PtNiSb4 (No. 10), (110) facet, slab thickness = 9.5 Å / HSE06 (remark: doubtful: it includes the strain energy of another functional's geometry) / surface energy per unit area: 0.66 J m-2
TaW3Mo8 (No. 71), (001) facet, slab thickness = 4.7 Å / PET-MAD-S 1.6 (machine-learned potential) / surface energy per unit area: 3.71 J m-2
Ca2YAu3 (No. 65), (010) facet, slab thickness = 22.8 Å / PET-OMAD-S (machine-learned potential) / surface energy per unit area: 0.58 J m-2
Sc4PtAu2Zn (No. 166), (11-20) facet, slab thickness = 11.7 Å / HSE06 (remark: doubtful: it includes the strain energy of another functional's geometry) / surface energy per unit area: 1.27 J m-2
HfRuNiSi2 (No. 119), (100) facet, slab thickness = 7.6 Å / HSE06 (remark: doubtful: it includes the strain energy of another functional's geometry) / surface energy per unit area: 2.54 J m-2
Mg3Ga (No. 187), (11-20) facet, slab thickness = 7.9 Å / PBEsol / surface energy per unit area: 0.72 J m-2
Y4PdAg2Ga (R-3m), (10-10) surface, 5.8 Å film / r2SCAN+D3(BJ)+SOC (remark: doubtful: it includes the strain energy of another functional's geometry) / surface energy per unit area: 1.39 J m-2
KCuS (Pnma), (001) surface, 12.4 Å film / HISS (remark: doubtful: it includes the strain energy of another functional's geometry) / surface energy per unit area: 0.38 J m-2
Pd6Al5 (Immm), (001) surface, 19.3 Å film / MEAM (force field) / surface energy per unit area: 1.00 J m-2
SrPtGa3 (Cmcm), (100) surface, 12.6 Å film / rev-vdW-DF2 (remark: doubtful: it includes the strain energy of another functional's geometry) / surface energy per unit area: 1.25 J m-2
BaIr4Ge6 (No. 121), (001) facet, slab thickness = 9.0 Å / r2SCAN+rVV10+SOC / surface energy per unit area: 1.24 J m-2
CuGaSTe (No. 9), (010) facet, slab thickness = 12.0 Å / PBEsol / surface energy per unit area: 0.41 J m-2
CsSnFBr2 (P21/m), (010) surface, 13.1 Å film / r2SCAN / surface energy per unit area: 0.16 J m-2
HfCo4Ge6 (I-42m), (100) surface, 9.2 Å film / r2SCAN / surface energy per unit area: 1.74 J m-2
RuCo3Ni3 (No. 160), (11-20) facet, slab thickness = 3.8 Å / SevenNet-0 (machine-learned potential) / surface energy per unit area: 2.45 J m-2
Cd2Zn3STe4 (No. 160), (11-20) facet, slab thickness = 8.6 Å / HISS (remark: doubtful: it includes the strain energy of another functional's geometry) / surface energy per unit area: 0.18 J m-2
MgScHfFe (No. 99), (110) facet, slab thickness = 10.8 Å / LDA (remark: doubtful: it includes the strain energy of another functional's geometry) / surface energy per unit area: 1.52 J m-2
CoPt4Ni (No. 123), (101) facet, slab thickness = 10.5 Å / PET-OMat-S (machine-learned potential) / surface energy per unit area: 2.39 J m-2
In4GaP4Sb (No. 44), (010) facet, slab thickness = 6.3 Å / PET-OMat-S+D3(BJ) (machine-learned potential) / surface energy per unit area: 0.75 J m-2
CuTiGe (Pnma), (010) surface, 9.5 Å film / PBEsol / surface energy per unit area: 2.00 J m-2
beta-sodium azide, (10-10) facet, slab thickness = 10.5 Å / r2SCAN+rVV10 / surface energy per unit area: 0.56 J m-2
Y2PdGe2 (No. 127), (100) facet, slab thickness = 10.1 Å / r2SCAN / surface energy per unit area: 1.28 J m-2
Mg3Y2Sc (No. 123), (110) facet, slab thickness = 10.4 Å / PET-OMAD-S (machine-learned potential) / surface energy per unit area: 0.94 J m-2
CaCuAl (No. 62), (100) facet, slab thickness = 10.5 Å / WC (remark: doubtful: it includes the strain energy of another functional's geometry) / surface energy per unit area: 1.28 J m-2
La2Ir (No. 164), (10-10) facet, slab thickness = 10.9 Å / vdW-DF / surface energy per unit area: 1.04 J m-2
Ag3CuAl2 (No. 99), (110) facet, slab thickness = 10.7 Å / HSE06 (remark: doubtful: it includes the strain energy of another functional's geometry) / surface energy per unit area: 0.98 J m-2
MgZnS2 (No. 62), (010) facet, slab thickness = 7.3 Å / SevenNet-0 (machine-learned potential) (remark: doubtful: the cells may differ in a second way, such as a distortion that only some of them made, so their differences needn't come from the stated change) / surface energy per unit area: 0.44 J m-2
LaSbP2 (Cm), (010) surface, 11.9 Å film / PBEsol (remark: doubtful: the cells may differ in a second way, such as a distortion that only some of them made, so their differences needn't come from the stated change) / surface energy per unit area: 0.88 J m-2
MgCu2 (No. 194), (10-10) facet, slab thickness = 4.3 Å / r2SCAN / surface energy per unit area: 1.29 J m-2
dimanganese boride (Mn2B) (No. 70), (010) facet, slab thickness = 3.5 Å / HSE06 (remark: doubtful: it includes the strain energy of another functional's geometry) / surface energy per unit area: -0.29 J m-2
Ga3AlPAs3 (No. 156), (11-20) facet, slab thickness = 4.0 Å / AM05 (remark: doubtful: it includes the strain energy of another functional's geometry) / surface energy per unit area: 0.54 J m-2
Hf4AuS8 (F-43m), (001) surface, 5.2 Å film / HSE06 (remark: doubtful: it includes the strain energy of another functional's geometry) / surface energy per unit area: 0.49 J m-2